Computed values

orthorhombic In2AlGaAsSb3 [Amm2, No. 38] by LAK => ΔE_mix vs. Amm2 In2Ga2AsSb3 and Amm2 In2Al2AsSb3 7.516 meV atom⁻¹